DFT results

Q: What does r2SCAN (VASP, free layers: 2, k points: 12, layers: 5) give for oxygen adsorbed on a single atomic layer of rhodium on silver (111)?
A: The E$_{ads}$(O) at 1/4 ML is -3.32 eV.

Task: estimate the HSE06 (VASP, on relaxed structures, arrangements: 3) result for the interfacial O-Si⁴⁺-O hop of Ge in Si(110)/SiO$_{2}$ (model D, site 20, θ(Si-O-Si) = 140°, 144°).
Answer: E$_{form}$ vs. the atom in crystalline Si 4.64 eV

Q: What does hybrid DFT (HSE06) give for the O→O hop of He across Si⁴⁺ at the (110) Si/SiO$_{2}$ interface (model A, site 15, θ(Si–O–Si) = 134°, 164°)?
A: The E$_{form}$ vs. the atom in crystalline Si is -1.24 eV.

Task: estimate the DFT (r2SCAN) result for the solute-decorated Σ11(332) Rh GB (variant 2, int. C at site 1, int. H at site 2, sub. S at the loose site, sub. C at the tight site).
Answer: segregation energy per defect -0.33 eV, GB energy 0.8 J/m², excess volume per unit area 0.866 angstrom and specific resistance 0.637 fΩ m²

Task: estimate the r2SCAN (our DFT code) result for O$_{2}$ with 3/4 ML coadsorbed O on a single-layer Rh film on Ir(111).
Answer: O$_{2}$ dissociation barrier 1.04 eV, O$_{2}$ dissociative adsorption energy E$_{ads}$ -1.77 eV and initial work function before O$_{2}$ adsorbs 6.65 eV

Task: estimate the hybrid DFT (HSE06) result for the Si⁰–Si³⁺–O diffusion step of silicon at the interface between (110)-oriented silicon and SiO$_{2}$ (structural model G, entry 7, 2.42 Å Si–Si separation, 128° Si–O–Si angle) under a strain of -3.0%.
Answer: E$_{form}$ vs. the atom in crystalline Si 3.13 eV, energy change ΔE of the diffusion jump 0.02 eV and migration energy barrier 1.68 eV

Task: estimate the hybrid DFT (HSE06) result for the tellurium hop along O–Si(IV)–AlH, with one oxygen replaced by AlH, at the interface of Si(001) with SiO$_{2}$ (site 30 of model B, Si–O–Si angles of 153° and 157°).
Answer: energy change ΔE of the diffusion jump -2.12 eV and migration energy barrier 0.23 eV

Q: What does ωB97M-V (Psi4) give for the oxidative addition of the H$_{3}$Si–SiH$_{3}$ bond to Si(OH)(NH$_{2}$)?
A: The ΔE$_{rxn}$ is -91.97 kJ/mol.

Task: estimate the r2SCAN (VASP, relaxed, k points: 4, spin orbit: False) result for silicon contacted by amorphous Pt$_{0.50}$Si$_{0.50}$ (sample 2) with B in place of Si at site 4 of plane 2 (4 neighboring Si atoms).
Answer: segregation energy ΔE$_{seg}$ vs. bulk -0.14 eV, electron Schottky barrier shift Δφ$_{Bn}$ 0.189 eV and change in volume relative to the undoped structure -11.4 Å^3

Q: What does r2SCAN (our DFT code, on a learned potential's structure, mesh ang: 28, transmission mesh ang: 130) give for a Σ3(111) grain boundary in Cu with O in hole 1, in a 3-fold cell?
A: The specific resistance is 1.488 fΩ m².

Task: estimate the hybrid DFT (HSE06) result for the model B (110) Si/SiO$_{2}$ interface with P moving along Si³⁺-O-Si⁴⁺ (crossing site 26, Si-O-Si angle 138°).
Answer: E$_{form}$ vs. the atom in crystalline Si 3.70 eV

Q: What does DFT (r2SCAN) give for a Σ3(112) grain boundary in Ir with B in hole 1 and S for its roomy atom and Si for its tight atom?
A: The segregation energy per defect is -1.27 eV, the GB energy is -2.41 J/m² and the excess volume per unit area is 2.25 angstrom.

Task: estimate the DFT (r2SCAN) result for sample 1 of the junction between amorphous Co$_{0.50}$Si$_{0.50}$ and the underlying Si with one B atom in an interstice of the film (site 1, coordination shell of 1 Co and 3 Si).
Answer: change in volume relative to the undoped structure 3.81 Å^3, energy remaining after the dopant is removed 0.0011 eV and absolute residual ΔV after dopant removal 0.38 Å^3

Task: estimate the HSE06 (VASP, on relaxed structures, arrangements: 3) result for As hopping along Si²⁺-O-Si⁴⁺ at a rough Si(001)/SiO2 interface (across 15: Si-O-Si 142°).
Answer: E$_{form}$ vs. the atom in crystalline Si 1.67 eV

Q: What does r2SCAN (our DFT code, four layers) give for oxygen on Fe(110) at +3% strain?
A: The E$_{ads}$(O) at 1/4 ML is -3.76 eV.

Task: estimate the LDA (CP2K, on a learned potential's structure) result for the Ru(10$\bar{1}$1) GB with S_Ru at the expanded site.
Answer: specific resistance 0.648 fΩ m²

Task: estimate the HSE06 + SOC result for P for Si in plane 4 (site 3, with 4 Si as neighbours) at a contact of amorphous Co0.50Si0.50 on Si, sample 2.
Answer: segregation energy ΔE$_{seg}$ vs. bulk -0.69 eV and electron Schottky barrier shift Δφ$_{Bn}$ -1.04 eV

Q: What does HSE06 (our DFT code, on a learned potential's structure, mesh ang: 24) give for a Σ11(332) grain boundary in Cu?
A: The GB energy is 0.71 J/m².

Task: estimate the PET-MAD (a learned potential) result for a (11$\bar{2}$3) GB in Ru with O inserted in interstice 2.
Answer: segregation energy per defect -1.75 eV and excess volume per unit area 0.418 angstrom

Task: estimate the HSE06 + SOC result for As for Ge in plane 4 (site 3, with 1 Ge and 3 Si as neighbours) at a contact of amorphous Ti0.50(Si,Ge)0.50 on Si0.5Ge0.5, sample 6.
Answer: segregation energy ΔE$_{seg}$ vs. bulk -0.66 eV and electron Schottky barrier shift Δφ$_{Bn}$ -0.650 eV

Q: What does kinetic Monte Carlo on BEEF-vdW (VASP) give for oxygen on Nb(110), after 1.3 L of O2 at 350 K?
A: The O coverage is 0.31 ML.

Task: estimate the r2SCAN (VASP, free layers: 2) result for oxygen on +1.6%-strained Rh_ML/Ru/Ag(111).
Answer: E$_{ads}$(O) at 1/4 ML -2.48 eV, E$_{ads}$(O) from 1/4 to 1/2 ML -1.73 eV and adsorption energy of oxygen on increasing the coverage from 1/2 to 1 ML -1.19 eV

Q: What does kinetic Monte Carlo on r2SCAN (VASP) give for O/Ru(0001) at +2% strain after exposure to 30 L of O$_{2}$ at 200 K?
A: The O coverage is 0.59 ML.

Task: estimate the DFT (r2SCAN) result for the Cu Σ9(114) GB containing interstitial S at site 1, interstitial C at site 3, a loose-site Cu vacancy and a tight-site S substitution.
Answer: excess volume per unit area 1.64 angstrom and specific resistance 1.294 fΩ m²

Task: estimate the hybrid DFT (HSE06) result for O migration along the Si⁰–Si¹⁺–O path at the Si(001)/SiO$_{2}$ interface (model A, entry 16, Si–Si bond length 2.34 Å, Si–O–Si bond angle 139°).
Answer: E$_{form}$ vs. the atom in crystalline Si -0.37 eV and energy change ΔE of the diffusion jump 4.46 eV

Q: What does a tunnelling model on HSE06 + SOC give for gallium replacing silicon at site 3 (surrounded by 1 Ti and 4 Si) in atomic plane 2 of sample 7 of an amorphous Ti$_{0.50}$Si$_{0.50}$ contact on silicon?
A: The log10 of the specific contact resistance in Ω cm² is -8.89.

Task: estimate the DFT (r2SCAN) result for the S_Si defect coordinated to 1 Ge and 3 Si at site 1 in plane 4 of Si$_{0.5}$Ge$_{0.5}$/a-Ti$_{0.33}$(Si,Ge)0.67 junction sample 4.
Answer: change in volume relative to the undoped structure 6.11 Å^3, energy remaining after the dopant is removed 0.00064 eV and absolute residual ΔV after dopant removal 0.080 Å^3

Q: What does CCSD(T) (Psi4, jul-cc-pV(D+d)Z) give for the HF + (HO)$_{3}$Si-OSi(OH)$_{3}$ reaction?
A: The net energy change on reaction is -0.043 eV.

Task: estimate the DFT (r2SCAN) result for the B_Si defect coordinated to 2 Ge and 2 Si at site 2 in plane 3 of Si$_{0.5}$Ge$_{0.5}$/a-Ti$_{0.33}$(Si,Ge)0.67 junction sample 1.
Answer: change in volume relative to the undoped structure -12.5 Å^3, energy remaining after the dopant is removed -0.00014 eV and absolute residual ΔV after dopant removal 0.18 Å^3

Q: What does DFT (r2SCAN) give for a Σ19 grain boundary on the (331) plane of cobalt with nitrogen in interstitial hole 1?
A: The segregation energy per defect is -0.81 eV, the GB energy is 0.38 J/m², the excess volume per unit area is 0.395 angstrom and the specific resistance is 0.972 fΩ m².

Q: What does the mean of r2SCAN and BEEF-vdW give for oxygen on Hf(0001)?
A: The E$_{ads}$(O) at 1/4 ML is -6.23 eV, the E$_{ads}$(O) from 1/4 to 1/2 ML is -6.05 eV, the adsorption energy of oxygen on increasing the coverage from 1/2 to 1 ML is -5.31 eV, the change in work function at a coverage of 1/4 monolayer is -0.29 eV, the out-of-plane O vibration frequency at 1/4 monolayer is 447 cm-1 and the energy to exchange the top two layers with adsorbed oxygen is 0.00 eV atom⁻¹.

Q: What does r2SCAN (VASP, on a learned potential's structure, cutoff ev: 450, mesh ang: 32, semicore: True) give for a Σ = 13 (134) molybdenum grain boundary with O inserted into interstice 1?
A: The segregation energy per defect is -2.39 eV.